Simulation summary

Ca3Co2O5 (space group P-3m1)
functional: r²SCAN+U
mass density: 4.41 g/cm^3

Mg3TaO5 (space group P2/c)
functional: r2SCAN meta-GGA
mass density: 5.87 g/cm^3
decomposition energy ΔE_d (compound minus competing phases): 79 meV atom⁻¹
cohesive energy: 5.94 eV per atom

Ba3Bi4 (space group I4/mmm), nonmagnetic calculation
functional: r2SCAN meta-GGA
mass density: 7.41 g/cm^3
cohesive energy: 3.05 eV per atom
density of states at the Fermi energy: 0.297 per eV per atom

Cu5AgP2 (space group P4/nmm)
functional: r²SCAN+rVV10
mass density: 7.48 g/cm^3
decomposition energy ΔE_d (compound minus competing phases): 17 meV atom⁻¹
cohesive energy: 3.94 eV per atom
density of states at the Fermi energy: 0.34 per eV per atom

Cu2WO6 (space group P63/mcm)
functional: r2SCAN meta-GGA
mass density: 7.55 g/cm^3
decomposition energy ΔE_d (compound minus competing phases): 258 meV atom⁻¹
cohesive energy: 4.76 eV per atom

AlCrO4F (space group Pnna)
functional: r²SCAN+rVV10
mass density: 2.56 g/cm^3
decomposition energy ΔE_d (compound minus competing phases): 18 meV atom⁻¹
cohesive energy: 5.32 eV per atom

Co3Cu5 (space group P4/mmm)
functional: DFT (PBEsol)
mass density: 9.35 g/cm^3
decomposition energy ΔE_d (compound minus competing phases): 55 meV atom⁻¹
density of states at the Fermi energy: 0.81 per eV per atom

HfV6Te8 (space group P-3m1)
functional: r²SCAN+rVV10
mass density: 6.89 g/cm^3
decomposition energy ΔE_d (compound minus competing phases): 20 meV atom⁻¹
cohesive energy: 4.44 eV per atom

MoSeF7 (space group P-3m1)
functional: r²SCAN+U+rVV10
mass density: 3.60 g/cm^3
decomposition energy ΔE_d (compound minus competing phases): 145 meV atom⁻¹
density of states at the Fermi energy: 0.30 per eV per atom

In2SbSe5 (space group Pm)
functional: r²SCAN+rVV10
mass density: 5.64 g/cm^3
decomposition energy ΔE_d (compound minus competing phases): 25 meV atom⁻¹
cohesive energy: 3.19 eV per atom
density of states at the Fermi energy: 0.07 per eV per atom

PbCu2Se2 (space group Pnma)
functional: r²SCAN+rVV10
mass density: 8.14 g/cm^3
decomposition energy ΔE_d (compound minus competing phases): 64 meV atom⁻¹
cohesive energy: 3.64 eV per atom

YGe3N3 (space group P1)
functional: r2SCAN meta-GGA
mass density: 5.24 g/cm^3
decomposition energy ΔE_d (compound minus competing phases): 90 meV atom⁻¹
cohesive energy: 4.86 eV per atom

Cs5KAsI3 (space group P21/c)
functional: r2SCAN meta-GGA
mass density: 3.76 g/cm^3
decomposition energy ΔE_d (compound minus competing phases): 26 meV atom⁻¹
cohesive energy: 2.31 eV per atom

cristobalite-type boron phosphate (space group I-4)
functional: r2SCAN meta-GGA
mass density: 2.79 g/cm^3
decomposition energy ΔE_d (compound minus competing phases): -180 meV atom⁻¹
cohesive energy: 5.94 eV per atom
expt.: density 2.81 g/cm³

Nb3N2 (space group P6322)
functional: r2SCAN meta-GGA
mass density: 8.05 g/cm^3
cohesive energy: 6.72 eV per atom
density of states at the Fermi energy: 0.559 per eV per atom

AgScMoO5 (space group Cmce)
functional: r²SCAN+rVV10
mass density: 4.07 g/cm^3
decomposition energy ΔE_d (compound minus competing phases): 36 meV atom⁻¹
cohesive energy: 5.76 eV per atom

iron(III) tantalate (FeTaO4) (space group I41md)
functional: r²SCAN+U
mass density: 7.47 g/cm^3
decomposition energy ΔE_d (compound minus competing phases): 18 meV atom⁻¹

KDy2AlO5 (space group I4/mcm)
functional: r2SCAN meta-GGA
mass density: 6.83 g/cm^3

Ge5Si3O16 (space group P3121)
functional: r2SCAN meta-GGA
mass density: 3.69 g/cm^3
decomposition energy ΔE_d (compound minus competing phases): 47 meV atom⁻¹
cohesive energy: 5.51 eV per atom

Mg4SnB2 (space group Cm)
functional: r2SCAN meta-GGA
mass density: 3.38 g/cm^3
decomposition energy ΔE_d (compound minus competing phases): 53 meV atom⁻¹
cohesive energy: 3.35 eV per atom
density of states at the Fermi energy: 0.28 per eV per atom

BiMg3O5 (space group P-1)
functional: r²SCAN+rVV10
mass density: 5.94 g/cm^3
decomposition energy ΔE_d (compound minus competing phases): 47 meV atom⁻¹
cohesive energy: 4.83 eV per atom

Ni3Cr4NbO12 (space group R3)
functional: r²SCAN+U
mass density: 5.56 g/cm^3

ScIn5Al6O18 (space group Pmc21)
functional: r2SCAN meta-GGA
mass density: 6.10 g/cm^3
decomposition energy ΔE_d (compound minus competing phases): 41 meV atom⁻¹
cohesive energy: 5.66 eV per atom

Cu8In6RhSnO16 (space group P1)
functional: r2SCAN meta-GGA
mass density: 6.45 g/cm^3
decomposition energy ΔE_d (compound minus competing phases): 135 meV atom⁻¹
cohesive energy: 4.27 eV per atom
density of states at the Fermi energy: 0.08 per eV per atom

Ni7Mn8O24 (space group P-3)
functional: HSE06 hybrid DFT
mass density: 5.60 g/cm^3
decomposition energy ΔE_d (compound minus competing phases): 68 meV atom⁻¹

Fe2RhAl3 (space group C2/m)
functional: r2SCAN meta-GGA
mass density: 6.33 g/cm^3
decomposition energy ΔE_d (compound minus competing phases): 42 meV atom⁻¹
cohesive energy: 4.77 eV per atom
density of states at the Fermi energy: 0.38 per eV per atom

BaTeO2(SO4) (space group P21/c)
functional: r²SCAN+rVV10
mass density: 4.68 g/cm^3
decomposition energy ΔE_d (compound minus competing phases): 40 meV atom⁻¹
cohesive energy: 4.78 eV per atom

HfMoO5 (space group P4/n)
functional: r²SCAN+rVV10
mass density: 5.94 g/cm^3
decomposition energy ΔE_d (compound minus competing phases): 88 meV atom⁻¹
cohesive energy: 6.61 eV per atom

wadsleyite (magnesium orthosilicate)
functional: r2SCAN meta-GGA
mass density: 3.47 g/cm^3
decomposition energy ΔE_d (compound minus competing phases): 38 meV atom⁻¹
cohesive energy: 5.82 eV per atom
expt.: density 3.47 g/cm³ (wadsleyite)

yttrium monocarbide (YC) (space group P21/c)
functional: r²SCAN+rVV10
mass density: 4.91 g/cm^3
decomposition energy ΔE_d (compound minus competing phases): 28 meV atom⁻¹
cohesive energy: 6.48 eV per atom
density of states at the Fermi energy: 0.31 per eV per atom

AlSbO3S (space group P-1)
functional: r²SCAN+rVV10
mass density: 3.88 g/cm^3
decomposition energy ΔE_d (compound minus competing phases): 50 meV atom⁻¹
cohesive energy: 5.02 eV per atom

Tb2InGe2 (space group P4/mbm)
functional: r2SCAN meta-GGA
mass density: 8.43 g/cm^3
density of states at the Fermi energy: 0.44 per eV per atom